Simulation summary

formula, case, functional, remark, result
amorphous InGaZnO4 of low density (5.24 g/cm³), "O atom (neighbours Ga at 1.83 Å (which has 4 O), Zn at 1.99 Å (4 O), In at 2.04 Å (5 O)), defect-free, quenched sample 7, rearranged to a lower form, 1 eV broadening, energy scale calibrated to ZnO's measured peak", LAK with a full core hole on r2SCAN geometries, such values missed their lab check; a learned potential made the glass, photon energy at which the O K-edge absorption cross section first reaches 0.25 Mb 531.62 eV; intensity-weighted mean energy of the O K-edge absorption (528–548 eV) 538.46 eV; O K-edge XAS peak position (1st of 3 peaks) 534.2 eV; position of the 2nd of 3 oxygen K-edge absorption peaks 537.7 eV; O K-edge photoabsorption peak location (no. 3 of 3) 540.9 eV
"indium gallium oxide (amorphous, 1 In per 2 Ga)", "O atom (neighbours Ga at 1.91 Å (which has 4 O), Ga at 1.92 Å (5 O), In at 2.18 Å (6 O); 3.41 Å from the defect) at an O vacancy (charge +2; the missing O was bonded to 4 In; nearest metals In at 2.0 Å, In at 2.2 Å, In at 2.5 Å, Ga at 3.2 Å and In at 3.5 Å), spectrum broadened by 1 eV, photon energies calibrated using the experimental ZnO peak", r2SCAN with a full core hole, such values missed their lab check; a learned potential made the glass; includes a lasting rearrangement of the glass, photon energy at which the O K-edge absorption cross section first reaches 0.25 Mb 532.50 eV; intensity-weighted mean energy of the O K-edge absorption (528–548 eV) 538.16 eV; O K-edge XAS peak position (1st of 2 peaks) 534.0 eV; position of the 2nd of 2 oxygen K-edge absorption peaks 543.8 eV